DFT results

Calculations on substitutional Mg on the In site (Mg$_{\mathrm{In}}$) (site 1 of 2) in In$_{2}$GaAl$_{3}$P$_{6}$ [C2, #5] (1 in 6) with HSE yield a computed maximum gap around the Fermi energy of 2.129 eV and a computed HOMO-LUMO gap of 0.000 eV.

With r2SCAN+SOC, we obtain for substitutional Au on the Zn site (Au$_{\mathrm{Zn}}$) in TaNi$_{6}$Zn [P$\bar{6}$m2, #187] (1 in 6) (remark: doubtful: it includes the strain energy of another functional's geometry) an energy of substitution of 0.96 eV.

With HSE, we obtain for the Sr$_{2}$PtIn$_{6}$(10$\bar{1}$0) surface [P$\bar{3}$m1, #164] (5.7 Å film) (remark: doubtful: it includes the strain energy of another functional's geometry) a surface energy γ of 0.49 J m⁻².

With GGA-PBEsol, we obtain for substitutional Co on the Cu site (Co$_{\mathrm{Cu}}$) (next to 8 In and 2 Ni) in NiAgCu$_{2}$In$_{8}$ [C222, #21] (1 in 6) an average DOS within approximately ±0.4 eV of the Fermi level of 0.421 states/eV per atom.